Computed values

r2SCAN+rVV10 predicts that a free-standing (011) film of 8 cation layers cut from monoclinic (P21/c) ZrO2 (with 3 × (O added as a peroxide) on each face per 38 Å² cell) (remark: not checked against measurements; rough) has a triplet energy relative to the singlet of 4.1 eV. r2SCAN+rVV10 predicts that a free-standing (011) film of 4 cation layers cut from polar orthorhombic (Pca21) Hf0.5Zr0.5O2 (polar axis c, Hf and Zr in alternate planes, with 1 × (OH⁻ added on the positive face and H⁺ added on the negative face) per 37 Å² cell) (remark: not checked against measurements; rough) has a triplet energy relative to the singlet of 4.5 eV. r2SCAN+rVV10 gives a vacuum-separated HfO2 (001) slab containing 6 cation planes and constructed from the antipolar orthorhombic structure (space group Pbca) (indexed on a 10.0 × 5.2 × 5.0 Å cell, at -1.5% biaxial strain, bare) (remark: not checked against measurements; rough) a triplet energy relative to the singlet of 4.3 eV.